Computed values

## ordered Hf0.25Zr0.25Ti0.5NiSi (Cm)
r2SCAN results
remark: doubtful: two programs disagree under PBEsol
Hf–neighbour distance averaged over the 12 closest atoms: 2.942 angstrom